With r2SCAN, we obtain for GaAl3As4 (P-43m) (at 300 K) a cubic anharmonicity of the forces at classical thermal amplitudes as a percentage of the harmonic term of 16, a four-phonon share of heat-carrying phonon scattering in per cent of 11 and a tunnelling contribution as a percentage of thermal conductivity of 1.

Calculations on orthorhombic GeKNaO3 (Pna2_1) with r2SCAN yield an electron Fröhlich coupling constant of 3.09, an Eb (electron polaron) of 142 meV, a polaronic electron mass of 0.84 m0, a Fröhlich α (holes) of 13.9 and an average energy of the polar longitudinal-optic modes of 44 meV.

Calculations on cubic CeOs4P12 (Im-3) (at 600 K) with r2SCAN yield a median heat-carrier MFP of 63 nm, a median phonon group velocity (heat-carrying modes) of 3.5 km s⁻¹ and a median heat-carrier lifetime of 19 ps.

With r2SCAN, we obtain for monoclinic Ca2F8SrZn (P2/m) a highest polar LO phonon frequency of 460 cm^-1.